First-principles data

| crystal | space group | functional | result |
|---|---|---|---|
| Y3PtAu2In3 | P-62m, No. 189 | r²SCAN | EFG Vzz (Y) -2.25 ×10²¹ V/m²; Y quadrupolar asymmetry parameter ηQ 0.43; EFG Vzz (In) -3.21 ×10²¹ V/m²; In quadrupolar asymmetry parameter ηQ 0.35; absolute value of the nuclear quadrupole coupling constant of indium 59.9 MHz; highest ν_NQR(In) 9.89 MHz |
| Ni4Cu2Zn | C2/m | r²SCAN | d ln M/d ln V 2.46; K 187 GPa |
| HfTi2Pd4As4 | Pm, No. 6 | r²SCAN | formation enthalpy -0.8 eV/atom |
| La2PdIn8 | P4/mmm | r²SCAN | elastic modulus c11 108 GPa; elastic modulus c12 35.5 GPa; elastic modulus c13 40.0 GPa; elastic modulus c33 107 GPa; elastic modulus c44 29.5 GPa; elastic modulus c66 32.5 GPa |
| GdNi(SO4)(OH)3 | Pnma, No. 62 | r2SCAN+U shifted to the HSE06 gap | index of refraction along a at a wavelength of 589 nm 1.72; real part of the refractive index for E ∥ b at 589 nm 1.70; refractive index along the c axis at 589 nm 1.71 |
| KCrV2O7 | P2/c, No. 13 | r2SCAN+U | shear elastic modulus 43.4 GPa; Young's modulus E 108 GPa; transverse contraction ratio 0.25; ρ 3.84 g/cm3; K 59.2 GPa; universal anisotropy index A^U 2.4 |
| Rh6PtSn | C2/m, No. 12 | r²SCAN | K 241 GPa |
| Ti4RhC2Se | P-6m2 | r²SCAN | atomic volume 13 Å³ per atom |
| Ta3Cr | Immm, No. 71 | r²SCAN | absorption cross section per particle volume (C_abs/V) for a small sphere immersed in water, 400 to 700 nm 12 μm²/μm³; absorption cross section per particle volume (C_abs/V) for a small sphere immersed in water, 700 to 1350 nm 4.8 μm²/μm³ |
| Y2RhPtSi4 | Amm2, No. 38 | r²SCAN | Im ε_inter at ħω = 3 eV 11; Im ε_inter at ħω = 5 eV 7.9 |
| RbCuHg2I6 | P1 | r2SCAN+rVV10 | formation enthalpy -0.5 eV/atom |
| BaAu5Ge2 | Immm, No. 71 | r²SCAN | ε1 at 633 nm 0.81; ε2 at 633 nm 19 |
| Y2CrCoSi2C | Cm, No. 8 | r²SCAN | dNN(Cr–C) 1.81 Å; dNN(Co–C) 1.84 Å; dNN(Co–Si) 2.30 Å; dNN(Y–C) 2.57 Å |
| La3SnO | Cmmm, No. 65 | r2SCAN+rVV10 | Sn 5p electron count per atom (filled states) 2.8; DOS-weighted average of E − EF over occupied Sn 5p states -1.97 eV; O 2p electron count per atom (filled states) 4.7; DOS-weighted average of E − EF over occupied O 2p states -5.48 eV |
| Heusler TmPd2In | - | r²SCAN | Drude plasma frequency 6.24 eV; √⟨v_F²⟩ 7.84 ×10⁵ m/s; λ × ρ0 10.1 ×10⁻¹⁶ Ω m² |
| Y5Rh4Si10 | P4/mbm, No. 127 | r²SCAN | Y 4d PDOS at EF (states/eV/Y atom) 0.51; Rh 4d PDOS at EF (states/eV/Rh atom) 0.34; Si 3p PDOS at EF (states/eV/Si atom) 0.25 |
| GeH2At2 | C2/m | r2SCAN+rVV10 | Ge 4s electron count per atom (filled states) 2.0; mean energy of the filled germanium 4s states measured from the valence band edge -6.80 eV; Ge 4p electron count per atom (filled states) 2.0; mean energy of the filled germanium 4p states measured from the valence band edge -3.09 eV; H 1s electron count per atom (filled states) 1.0; mean energy of the filled hydrogen 1s states measured from the valence band edge -5.40 eV |
| SrCaFeSnO6 | F-43m | r2SCAN+U | Fe spin moment magnitude (with SOC) 3.53 Bohr magnetons; total spin moment M_spin with spin–orbit coupling (SOC) 4.00 μB per formula unit |
| RhAsTe | Pca21 | r²SCAN | average Bader volume of Rh 17.2 Å3; average Bader volume of As 18.8 Å3; average Bader volume of Te 23.8 Å3 |
| MgBi2 | Cmcm, No. 63 | r2SCAN+rVV10 | electronic density of states N(EF) with SO coupling 0.44 per eV per atom |
| RbMg(CO3)F | P-62m, No. 189 | r²SCAN | me* (∥ ab) 0.59 m_0; me*[001] 0.53 m_0 |
| LaBe13 | Fm-3c | r²SCAN | smallest beryllium–beryllium separation d_min 2.16 Å; dNN(La–Be) 3.07 Å |
| RbYSe2 | R-3m | r2SCAN + spin-orbit coupling | spin splitting ΔEVB 0.00 meV; linear-in-k valence-band spin-splitting parameter 0.00 eV Å; spin-orbit-induced spin splitting in the conduction band 0.00 meV; spin-splitting coefficient α for conduction electrons 0.00 eV Å |
| Cs2PuBr4Cl2 | C2/m, No. 12 | r2SCAN+rVV10 | me* along a 18 m_0 |
| Y2NiAlSi | Imm2 | r²SCAN | mean Bader effective charge QB of Y 1.55 e; mean Bader effective charge QB of Ni -1.56 e; mean Bader effective charge QB of Al 0.41 e; mean Bader effective charge QB of Si -1.95 e |
| Ca4AuGa | C2/c, No. 15 | r²SCAN | CIE 1976 lightness 84; a* coordinate in CIELAB color space 1; b* (CIELAB color) 7; chroma C* 7 |
| Pt2GaGe | P21/m, No. 11 | r²SCAN | formation enthalpy -0.6 eV/atom |
| Cs2Cu2ZrS4 | C222 | r2SCAN+rVV10 | mean Bader effective charge QB of Cs 0.80 e; mean Bader effective charge QB of Cu 0.42 e; mean Bader effective charge QB of Zr 1.92 e; mean Bader effective charge QB of S -1.09 e |
| K2TlGdI6 | C2 | r2SCAN+rVV10 | EFG Vzz (Tl) 3.57 ×10²¹ V/m²; Tl quadrupolar asymmetry parameter ηQ 0.53; EFG Vzz (Gd) 0.94 ×10²¹ V/m²; Gd quadrupolar asymmetry parameter ηQ 0.39; absolute value of the nuclear quadrupole coupling constant of gadolinium 28.8 MHz; highest ν_NQR(Gd) 14.7 MHz |
| C5H8N6O | P-1, No. 2 | r2SCAN+rVV10 | ΔE(VB1–VB2) 0.05 eV |
| In2SiS3 | P-1, No. 2 | r2SCAN+rVV10 | shear elastic modulus 8.8 GPa; Young's modulus E 22.7 GPa; transverse contraction ratio 0.30; ρ 3.91 g/cm3; K 18.0 GPa; universal anisotropy index A^U 3.5 |
| Co3Ru | P63/mmc, No. 194 | r²SCAN | EFG Vzz (Co) -0.20 ×10²¹ V/m²; Co quadrupolar asymmetry parameter ηQ 0.58; absolute value of the nuclear quadrupole coupling constant of cobalt 2.01 MHz; highest ν_NQR(Co) 0.416 MHz; EFG Vzz (Ru) -0.87 ×10²¹ V/m²; Ru quadrupolar asymmetry parameter ηQ 0.00 |